Computed values

At the r2SCAN+rVV10 level, C20H15BrO3S in P21 shows a ΔE$_{hull}$ of 237 meV per atom, a cohesion energy of 5.15 eV/atom and a mass density of 1.67 g/cm3.
According to r2SCAN, Zr$_2$TiAgC in #123 has a σ$_{abs}$/V for a small spherical nanoparticle in water at λ = 400–700 nm of 14 μm²/μm³ and a σ$_{abs}$/V for a small spherical nanoparticle in water at λ = 700–1350 nm of 5.5 μm²/μm³.
At the r2SCAN level, La3Rh2In3 in C2/m shows a σ$_{abs}$/V for a small spherical nanoparticle in water at λ = 400–700 nm of 18 μm²/μm³ and a σ$_{abs}$/V for a small spherical nanoparticle in water at λ = 700–1350 nm of 5.7 μm²/μm³.
According to r2SCAN+rVV10, AgMgSnSe$_4$ in #74 has a mean Bader effective charge Q$_B$ of Ag of 0.43 e, a mean Bader effective charge Q$_B$ of Mg of 1.67 e, a mean Bader effective charge Q$_B$ of Sn of 1.35 e and a mean Bader effective charge Q$_B$ of Se of -0.86 e.
At the r2SCAN+rVV10 level, C8H32Mg2N2O24 in P-1 shows a mean Bader effective charge Q$_B$ of N of -1.27 e, a mean Bader effective charge Q$_B$ of H of 0.63 e, a mean Bader effective charge Q$_B$ of Mg of 1.78 e, a mean Bader effective charge Q$_B$ of C of 1.19 e and a mean Bader effective charge Q$_B$ of O of -1.28 e.
According to r2SCAN, Cu$_3$InS$_4$ in #121 has a Cu 3d contribution to N(E$_F$) in states per eV per Cu atom of 0.82, an In 5s contribution to N(E$_F$) in states per eV per In atom of 0.016, an In 5p contribution to N(E$_F$) in states per eV per In atom of 0.069 and a S 3p contribution to N(E$_F$) in states per eV per S atom of 0.76.
At the r2SCAN+U+rVV10 level, Mn$_3$In$_2$Br$_8$ in #12 shows an enthalpy of formation of -1.05 eV/atom.
According to r2SCAN, YNiIn$_6$ in #123 has a bare intraband plasma frequency ħω_p of 4.54 eV, a lowest-energy plasmon of 12.12 eV, a plasmonic FOM (−Re ε/Im ε) at 633 nm of 0.10, an absorptance averaged over the solar spectrum in the opaque limit of 34 %, a daylight transmittance of a 10 nm film of 14 % and a spectral width of the hyperbolic regime of 0.00 eV.
At the r2SCAN+rVV10 level, RaPdCl6 in R-3m shows a conduction-band effective mass of 0.75 mₑ.
At the r2SCAN+rVV10 level, Y$_5$GaBi$_2$ in #55 shows a DOS at the Fermi level (SOC included) of 0.58 per eV per atom.
According to r2SCAN+rVV10 shifted to the HSE06 gap, Ba$_2$CaAs$_2$ in #14 has a refractive index approximately perpendicular to (001) at a wavelength of 589 nm of 3.14, a refractive index n at 6° from [100] (λ = 589 nm) of 3.29 and a n$_b$(589 nm) of 3.29.
According to r2SCAN, K$_2$GeSi$_3$O$_9$ in #176 has a density-of-states mass of conduction electrons of 0.47 mₑ, a N$_C$ (300 K) of 8e+18 cm⁻³, a spacing of the two lowest CBs of 1.76 eV, a hole effective mass m$_h$* of 2.8 mₑ, a hole DOS effective mass of 5.8 mₑ and a N$_v$ at room temperature of 3.5e+20 cm⁻³.